Calculated properties

LAK on r2SCAN geometries run on amorphous In-Ga oxide (In:Ga = 3:1), Ga atom (bonded to 4 O at 1.79 to 1.91 Å), defect-free, quenched sample 2 (remark: such values missed their lab check; a learned potential made the glass) finished: ⁷¹Ga quadrupole coupling constant (C_Q) = 15.5 MHz
LAK on r2SCAN geometries run on InGaZnO₄ (amorphous), Ga atom (bonded to 5 O; 3.64 Å from the defect) at interstitial H (charge +1; as a hydroxyl; nearest metals Ga at 2.6 Å, In at 2.6 Å, Zn at 2.6 Å, Zn at 2.9 Å and Ga at 3.2 Å) (remark: such values missed their lab check; a learned potential made the glass; includes a lasting rearrangement of the glass) finished: ⁷¹Ga quadrupole coupling constant (C_Q) = 18.4 MHz
r²SCAN run on amorphous multicomponent oxide with In, Ga and Zn cations in a mole ratio of 1:3:6, Ga atom (bonded to 4 O; 3.28 Å from the defect) at interstitial H (charge -1; as a hydroxyl; nearest metals Zn at 2.5 Å, Zn at 2.6 Å, In at 2.7 Å, Ga at 3.0 Å and Zn at 3.0 Å) (remark: such values missed their lab check; a learned potential made the glass; it may ionize in a larger cell; metals trap two of the electrons, and in HSE06 such forms are almost never as stable as charge +1; includes a lasting rearrangement of the glass) finished: ⁷¹Ga quadrupole coupling constant (C_Q) = 19.1 MHz, quadrupolar asymmetry = 0.49
LAK on r2SCAN geometries run on amorphous multicomponent oxide with In, Ga and Zn cations in a mole ratio of 1:4:1, Ga atom (bonded to 4 O; 3.38 Å from the defect) at an O vacancy (charge 0; the missing O was bonded to 1 In and 2 Ga; nearest metals Ga at 1.3 Å, Ga at 1.7 Å, In at 2.5 Å, Ga at 3.1 Å and Ga at 3.4 Å) (remark: such values missed their lab check; a learned potential made the glass) finished: ⁷¹Ga quadrupole coupling constant (C_Q) = 17.6 MHz
r²SCAN run on a-Ga-Zn-O (cation ratio Ga:Zn = 1:1), Ga atom (neighbours O at 1.81, 1.83, 1.86 and 1.98 Å; nearest metal Zn at 2.98 Å; 2.7 Å from the defect) at interstitial H (charge +1; as a hydroxyl; nearest metals Zn at 2.4 Å, Zn at 2.4 Å, Zn at 2.5 Å, Ga at 2.6 Å and Ga at 2.7 Å) (remark: such values missed their lab check; a learned potential made the glass; includes a lasting rearrangement of the glass) finished: ⁷¹Ga quadrupole coupling constant (C_Q) = 24.7 MHz, quadrupolar asymmetry = 0.74
LAK on r2SCAN geometries run on Ga₂O₃ (amorphous), Ga atom (bonded to 5 O; 3.63 Å from the defect) at an O vacancy (charge +2; the missing O was bonded to 2 Ga; nearest metals Ga at 2.4 Å, Ga at 2.7 Å, Ga at 3.0 Å, Ga at 3.3 Å and Ga at 3.5 Å) (remark: such values missed their lab check; a learned potential made the glass; the sign means little, as η is near 1) finished: ⁷¹Ga quadrupole coupling constant (C_Q) = -18.6 MHz
r²SCAN run on a-Ga-Zn-O (cation ratio Ga:Zn = 1:5), Ga atom (bonded to 4 O; 3.84 Å from the defect) at an O vacancy (charge 0; the missing O was bonded to 1 Ga and 3 Zn; nearest metals Zn at 1.3 Å, Zn at 1.6 Å, Zn at 1.8 Å, Ga at 2.3 Å and Zn at 3.3 Å) (remark: such values missed their lab check; a learned potential made the glass; the sign means little, as η is near 1) finished: ⁷¹Ga quadrupole coupling constant (C_Q) = -4.5 MHz, quadrupolar asymmetry = 0.92
LAK on r2SCAN geometries run on amorphous Ga-Zn oxide (Ga:Zn = 5:1), Ga atom (bonded to 4 O; 3.86 Å from the defect) at an O vacancy holding one H (charge +1; as H on metal; the missing O was bonded to 3 Ga; nearest metals Ga at 1.8 Å, Ga at 2.0 Å, Ga at 2.0 Å, Zn at 3.2 Å and Ga at 3.4 Å) (remark: such values missed their lab check; a learned potential made the glass; includes a lasting rearrangement of the glass) finished: ⁷¹Ga quadrupole coupling constant (C_Q) = -12.8 MHz
HSE06 on r2SCAN geometries run on amorphous multicomponent oxide with In, Ga and Zn cations in a mole ratio of 2:3:1, Ga atom (bonded to 4 O; 3.46 Å from the defect) at an O vacancy (charge +2; the missing O was bonded to 1 In, 1 Ga and 1 Zn; nearest metals In at 2.8 Å, Zn at 2.9 Å, Ga at 3.1 Å, In at 3.3 Å and Ga at 3.5 Å) (remark: such values missed their lab check; a learned potential made the glass; includes a lasting rearrangement of the glass) finished: ⁷¹Ga quadrupole coupling constant (C_Q) = -11.0 MHz
r2SCAN with semicore states run on amorphous multicomponent oxide with In, Ga and Zn cations in a mole ratio of 3:1:1, Ga atom (bonded to 4 O at 1.81 to 1.87 Å), undefected host, quenched structure no. 2 (remark: such values missed their lab check; a learned potential made the glass) finished: ⁷¹Ga quadrupole coupling constant (C_Q) = -22.6 MHz
LAK on r2SCAN geometries run on a-In-Ga-O (cation ratio In:Ga = 1:1), Ga atom (bonded to 6 O; 3.63 Å from the defect) at interstitial H (charge +1; as a hydroxyl; nearest metals Ga at 2.3 Å, Ga at 2.3 Å, Ga at 2.5 Å, Ga at 2.9 Å and In at 3.2 Å) (remark: such values missed their lab check; a learned potential made the glass) finished: ⁷¹Ga quadrupole coupling constant (C_Q) = 12.8 MHz
HSE06 on r2SCAN geometries run on amorphous In-Ga-Zn oxide (In:Ga:Zn = 3:1:2), Ga atom (bonded to 4 O; 3.85 Å from the defect) at an O vacancy holding two H (charge 0; as two H on metals; the missing O was bonded to 2 In, 1 Ga and 1 Zn; nearest metals In at 2.1 Å, In at 2.1 Å, Ga at 2.3 Å, Zn at 2.8 Å and Ga at 3.3 Å) (remark: such values missed their lab check; a learned potential made the glass; includes a lasting rearrangement of the glass) finished: ⁷¹Ga quadrupole coupling constant (C_Q) = -13.2 MHz